Computed values

| Crystal | Case | Theory | Remark | Result |
|---|---|---|---|---|
| isolated Cl⁰–Br⁰ atom pair | most stable electronic state found, E = 0 for the dissociated atoms | scalar-relativistic LDA | not checked against measurements | interaction energy ΔE_int at 1.8 Å -1.695 eV; interaction energy ΔE_int at 2 Å -3.196 eV |
| isolated P⁰–Au⁰ atom pair | most stable electronic state found, E = 0 for the dissociated atoms | scalar-relativistic r2SCAN | not checked against measurements | interaction energy ΔE_int at 0.25 Å 10948.2 eV; interaction energy ΔE_int at 0.3 Å 7008.2 eV; interaction energy ΔE_int at 0.35 Å 4712.8 eV; interaction energy ΔE_int at 0.4 Å 3277.4 eV; interaction energy ΔE_int at 0.45 Å 2324.9 eV; interaction energy ΔE_int at 0.5 Å 1681.1 eV |
| isolated Si⁰–Sb⁰ atom pair | most stable electronic state found, E = 0 for the dissociated atoms | scalar-relativistic Hartree-Fock | not checked against measurements | interaction energy ΔE_int at 0.7 Å 491.2 eV; interaction energy ΔE_int at 0.8 Å 299.2 eV; interaction energy ΔE_int at 0.9 Å 186.0 eV; interaction energy ΔE_int at 1 Å 119.8 eV; interaction energy ΔE_int at 1.1 Å 79.76 eV; interaction energy ΔE_int at 1.2 Å 54.28 eV |
| isolated B⁰–I⁰ atom pair | most stable electronic state found, E = 0 for the dissociated atoms | scalar-relativistic MP2 | not checked against measurements | interaction energy ΔE_int at 1.8 Å -2.853 eV; interaction energy ΔE_int at 2 Å -3.747 eV |